Task: estimate the r²SCAN+rVV10 result for cadmium at the sodium position (Cd_Na) in ordered Cs0.5Rb0.5NaS (No. 99) (substitution level 1/8).
Answer: substitution energy 2.28 eV

Q: What does SevenNet-0 (machine-learned potential) give for Bi replacing Ir in RhIr2Te6 (rhodium iridium telluride) (No. 12) (on 1 of 12 sublattice sites)?
A: The substitution energy is 0.94 eV.

Q: What does AM05 give for hafnium at the strontium position (Hf_Sr) in SrSnO3 (No. 74) (substitution level 1/8) (remark: doubtful: it includes the strain energy of another functional's geometry)?
A: The substitution energy is 1.39 eV.

Task: estimate the PET-OMat-S+D3(BJ) (machine-learned potential) result for Cl substituting for Te (next to 2 Sb and 1 Sc) in ScSbSe2Te (P1) (1 in 6).
Answer: substitution energy -0.81 eV

Task: estimate the SevenNet-l3i5 (machine-learned potential) result for sulfur at the selenium position (S_Se) (site 3 of 3) in Ti5Se8 (No. 12) (substitution level 1/16).
Answer: substitution energy -0.37 eV

Task: estimate the GGA-PBEsol result for Si substituting for Ag in Ti2Ag (I4/mmm) (1 in 9).
Answer: substitution energy -0.65 eV

Task: estimate the MACE-MPA-0+D3(BJ) (machine-learned potential) result for boron at the carbon position (B_C) (site 4 of 5) in GeC (No. 156) (substitution level 1/15).
Answer: substitution energy 0.15 eV

Task: estimate the SevenNet-0 (machine-learned potential) result for oxygen at the fluorine position (O_F) in α-cristobalite BeF2 (No. 92) (substitution level 1/16).
Answer: substitution energy 3.63 eV

Q: What does rev-vdW-DF2 give for phosphorus at the tellurium position (P_Te) (next to 3 Bi and 3 Ge) in hexagonal Ge2Bi2Te5 (substitution level 1/20) (remark: doubtful)?
A: The substitution energy is 0.87 eV.

Task: estimate the rev-vdW-DF2 result for arsenic at the sulfur position (As_S) (next to 3 Mo) in TaMoS4 (No. 187) (substitution level 1/16).
Answer: substitution energy 1.94 eV

Task: estimate the GGA-PBEsol result for mercury at the zinc position (Hg_Zn) in ZnBr2 (No. 122) (substitution level 1/10).
Answer: substitution energy 1.22 eV

Task: estimate the DFT-LDA result for germanium at the antimony position (Ge_Sb) (next to 6 Se) in Sb2Se2Te (No. 160) (substitution level 1/14) (remark: doubtful: it includes the strain energy of another functional's geometry).
Answer: substitution energy 0.40 eV

Q: What does r²SCAN+rVV10 give for bismuth at the tantalum position (Bi_Ta) in L12 TaRh3 (No. 221) (substitution level 1/8)?
A: The substitution energy is 2.56 eV.

Task: estimate the r²SCAN+rVV10 result for Se substituting for O (site 2 of 4) in Ga2GeO5 (Pnnm) (1 in 20).
Answer: substitution energy 3.93 eV

Task: estimate the HSE result for zirconium at the hafnium position (Zr_Hf) (6-fold site) in Hf5IrGa2 (No. 69) (substitution level 1/20) (remark: doubtful: it includes the strain energy of another functional's geometry).
Answer: substitution energy -0.12 eV

Task: estimate the DFT-LDA result for germanium at the boron position (Ge_B) (site 1 of 6) in B8N3P4As (No. 25) (substitution level 1/32) (remark: doubtful: it includes the strain energy of another functional's geometry).
Answer: substitution energy 2.83 eV